a-InZnO (In:Zn = 1:5), Zn atom (bonded to 4 O; 3.58 Å from the defect) at an O vacancy holding one H (charge -1; as H on metal; the missing O was bonded to 1 In and 3 Zn; nearest metals Zn at 1.6 Å, Zn at 1.9 Å, In at 2.1 Å, Zn at 2.5 Å and Zn at 3.1 Å) | r²SCAN (remark: such values missed their lab check; a learned potential made the glass; it may ionize in a larger cell; metals trap two of the electrons, and in HSE06 such forms are almost never as stable as charge +1) | nuclear quadrupole coupling constant C_Q of ⁶⁷Zn: -16.3 MHz | electric field gradient asymmetry parameter: 0.86